First-principles data

According to r2SCAN+rVV10, C12H24Br2N6S3Zn (R3) has a stiffness matrix element C15 of 0.4 GPa.